PET-MAD-S 1.6 (machine-learned potential) run on L12 PdCu3 in Pm-3m, started as P4/mmm (form 2) finished: relative energy E_rel vs. the P4/mmm (form 1) polymorph = -2.08 meV/atom